Computed values

Within r2SCAN+rVV10, BaRhAgSb₂ in P4/nmm (remark: metallic, and in good metals electrons carry most of the heat) is found to have a B/G of 2.25, a speed of longitudinal sound waves of 3.95 km s⁻¹, a transverse speed of sound of 2.09 km s⁻¹, a Debye sound velocity vD of 2.33 km s⁻¹, a ΘD of 239 K and a minimum lattice thermal conductivity of 0.53 W m⁻¹ K⁻¹.

Y₂Pt₄Al₅ in Fmmm was studied in r2SCAN (remark: metallic, and in good metals electrons carry most of the heat), where its B/G equals 2.10, its speed of longitudinal sound waves equals 4.95 km s⁻¹, its transverse speed of sound equals 2.67 km s⁻¹, its Debye sound velocity vD equals 2.98 km s⁻¹, its ΘD equals 338 K and its minimum lattice thermal conductivity equals 0.83 W m⁻¹ K⁻¹.

NbAuGaAl in Pmmm was studied in r2SCAN (remark: metallic, and in good metals electrons carry most of the heat), where its B/G equals 2.28, its speed of longitudinal sound waves equals 4.96 km s⁻¹, its transverse speed of sound equals 2.61 km s⁻¹, its Debye sound velocity vD equals 2.92 km s⁻¹, its ΘD equals 344 K and its minimum lattice thermal conductivity equals 0.89 W m⁻¹ K⁻¹.

BiSc(PO₄)₂ in P-3m1 was studied in r2SCAN, where its B/G equals 2.73, its speed of longitudinal sound waves equals 6.28 km s⁻¹, its transverse speed of sound equals 3.11 km s⁻¹, its Debye sound velocity vD equals 3.49 km s⁻¹, its ΘD equals 442 K and its minimum lattice thermal conductivity equals 1.3 W m⁻¹ K⁻¹.

Fe₂Ni₂Pd₃ in C2/m was studied in r2SCAN (remark: metallic, and in good metals electrons carry most of the heat), where its B/G equals 2.87, its speed of longitudinal sound waves equals 5.20 km s⁻¹, its transverse speed of sound equals 2.54 km s⁻¹, its Debye sound velocity vD equals 2.85 km s⁻¹, its ΘD equals 360 K and its minimum lattice thermal conductivity equals 1.0 W m⁻¹ K⁻¹.

Within r2SCAN, ScHf₂Co₂ in P4/mbm (remark: metallic, and in good metals electrons carry most of the heat) is found to have a B/G of 4.70, a speed of longitudinal sound waves of 3.91 km s⁻¹, a transverse speed of sound of 1.59 km s⁻¹, a Debye sound velocity vD of 1.80 km s⁻¹, a ΘD of 208 K and a minimum lattice thermal conductivity of 0.59 W m⁻¹ K⁻¹.

Within r2SCAN, LaSc₂ in R-3m (remark: metallic, and in good metals electrons carry most of the heat) is found to have a B/G of 1.50, a speed of longitudinal sound waves of 4.07 km s⁻¹, a transverse speed of sound of 2.42 km s⁻¹, a Debye sound velocity vD of 2.68 km s⁻¹, a ΘD of 262 K and a minimum lattice thermal conductivity of 0.54 W m⁻¹ K⁻¹.

Within r2SCAN, CdZn4O5 in I-4m2 is found to have a B/G of 4.31, a speed of longitudinal sound waves of 5.53 km s⁻¹, a transverse speed of sound of 2.33 km s⁻¹, a Debye sound velocity vD of 2.64 km s⁻¹, a ΘD of 337 K and a minimum lattice thermal conductivity of 1.0 W m⁻¹ K⁻¹.

Ca2Au3In4Si2 in Cmmm was studied in r2SCAN (remark: metallic, and in good metals electrons carry most of the heat), where its B/G equals 2.79, its speed of longitudinal sound waves equals 3.73 km s⁻¹, its transverse speed of sound equals 1.84 km s⁻¹, its Debye sound velocity vD equals 2.06 km s⁻¹, its ΘD equals 217 K and its minimum lattice thermal conductivity equals 0.51 W m⁻¹ K⁻¹.

Within r2SCAN+rVV10, C14H11ErN2O11 in P-1 is found to have a B/G of 2.01, a speed of longitudinal sound waves of 4.50 km s⁻¹, a transverse speed of sound of 2.46 km s⁻¹, a Debye sound velocity vD of 2.74 km s⁻¹, a ΘD of 384 K and a minimum lattice thermal conductivity of 1.2 W m⁻¹ K⁻¹.

KFe2S3 in Cmcm was studied in r2SCAN, where its B/G equals 1.82, its speed of longitudinal sound waves equals 3.47 km s⁻¹, its transverse speed of sound equals 1.95 km s⁻¹, its Debye sound velocity vD equals 2.17 km s⁻¹, its ΘD equals 227 K and its minimum lattice thermal conductivity equals 0.51 W m⁻¹ K⁻¹.

Ga₄GeS₇ in Pc was studied in r2SCAN, where its B/G equals 1.71, its speed of longitudinal sound waves equals 4.44 km s⁻¹, its transverse speed of sound equals 2.55 km s⁻¹, its Debye sound velocity vD equals 2.83 km s⁻¹, its ΘD equals 295 K and its minimum lattice thermal conductivity equals 0.65 W m⁻¹ K⁻¹.

Within r2SCAN+rVV10, ordered Ta₁.₅Nb₀.₅Se in P4mm (remark: metallic, and in good metals electrons carry most of the heat) is found to have a B/G of 1.67, a speed of longitudinal sound waves of 3.64 km s⁻¹, a transverse speed of sound of 2.10 km s⁻¹, a Debye sound velocity vD of 2.33 km s⁻¹, a ΘD of 261 K and a minimum lattice thermal conductivity of 0.62 W m⁻¹ K⁻¹.

Within r2SCAN, La3Mn2N6 in I4/mmm (remark: metallic, and in good metals electrons carry most of the heat) is found to have a B/G of 2.06, a speed of longitudinal sound waves of 6.25 km s⁻¹, a transverse speed of sound of 3.39 km s⁻¹, a Debye sound velocity vD of 3.78 km s⁻¹, a ΘD of 471 K and a minimum lattice thermal conductivity of 1.3 W m⁻¹ K⁻¹.

Y₂VPt₃Si₄ in P-4m2 was studied in r2SCAN (remark: metallic, and in good metals electrons carry most of the heat), where its B/G equals 2.38, its speed of longitudinal sound waves equals 5.19 km s⁻¹, its transverse speed of sound equals 2.70 km s⁻¹, its Debye sound velocity vD equals 3.02 km s⁻¹, its ΘD equals 348 K and its minimum lattice thermal conductivity equals 0.88 W m⁻¹ K⁻¹.

TiVS₂ in Pmma was studied in r2SCAN, where its B/G equals 1.43, its speed of longitudinal sound waves equals 6.55 km s⁻¹, its transverse speed of sound equals 3.94 km s⁻¹, its Debye sound velocity vD equals 4.36 km s⁻¹, its ΘD equals 517 K and its minimum lattice thermal conductivity equals 1.3 W m⁻¹ K⁻¹.

Within r2SCAN, La2ZnIn2 in C2/m (remark: metallic, and in good metals electrons carry most of the heat) is found to have a B/G of 1.72, a speed of longitudinal sound waves of 3.78 km s⁻¹, a transverse speed of sound of 2.16 km s⁻¹, a Debye sound velocity vD of 2.40 km s⁻¹, a ΘD of 234 K and a minimum lattice thermal conductivity of 0.48 W m⁻¹ K⁻¹.

Within r2SCAN, Sr₂In in P-62m (remark: metallic, and in good metals electrons carry most of the heat) is found to have a B/G of 1.78, a speed of longitudinal sound waves of 3.17 km s⁻¹, a transverse speed of sound of 1.80 km s⁻¹, a Debye sound velocity vD of 2.00 km s⁻¹, a ΘD of 173 K and a minimum lattice thermal conductivity of 0.32 W m⁻¹ K⁻¹.

Within r2SCAN, Ti₅O₂ in C2/c (remark: metallic, and in good metals electrons carry most of the heat) is found to have a B/G of 1.99, a speed of longitudinal sound waves of 7.70 km s⁻¹, a transverse speed of sound of 4.22 km s⁻¹, a Debye sound velocity vD of 4.71 km s⁻¹, a ΘD of 597 K and a minimum lattice thermal conductivity of 1.6 W m⁻¹ K⁻¹.

Within r2SCAN, Ba₂SiS₈O₂₈ in P2₁/c is found to have a B/G of 1.91, a speed of longitudinal sound waves of 3.44 km s⁻¹, a transverse speed of sound of 1.91 km s⁻¹, a Debye sound velocity vD of 2.12 km s⁻¹, a ΘD of 251 K and a minimum lattice thermal conductivity of 0.64 W m⁻¹ K⁻¹.

Sr2AlTaO6 in P4/mmm was studied in r2SCAN, where its B/G equals 1.50, its speed of longitudinal sound waves equals 7.29 km s⁻¹, its transverse speed of sound equals 4.33 km s⁻¹, its Debye sound velocity vD equals 4.79 km s⁻¹, its ΘD equals 623 K and its minimum lattice thermal conductivity equals 1.7 W m⁻¹ K⁻¹.

HfZrMnSi₂ in C2/m was studied in r2SCAN (remark: metallic, and in good metals electrons carry most of the heat), where its B/G equals 1.43, its speed of longitudinal sound waves equals 5.89 km s⁻¹, its transverse speed of sound equals 3.54 km s⁻¹, its Debye sound velocity vD equals 3.92 km s⁻¹, its ΘD equals 458 K and its minimum lattice thermal conductivity equals 1.1 W m⁻¹ K⁻¹.

Ba3LaIrO6 in R-3c was studied in r2SCAN, where its B/G equals 2.16, its speed of longitudinal sound waves equals 4.74 km s⁻¹, its transverse speed of sound equals 2.54 km s⁻¹, its Debye sound velocity vD equals 2.83 km s⁻¹, its ΘD equals 329 K and its minimum lattice thermal conductivity equals 0.83 W m⁻¹ K⁻¹.

Zr₃NiGe₃ in C2/m was studied in r2SCAN (remark: metallic, and in good metals electrons carry most of the heat), where its B/G equals 1.77, its speed of longitudinal sound waves equals 5.82 km s⁻¹, its transverse speed of sound equals 3.31 km s⁻¹, its Debye sound velocity vD equals 3.68 km s⁻¹, its ΘD equals 422 K and its minimum lattice thermal conductivity equals 1.0 W m⁻¹ K⁻¹.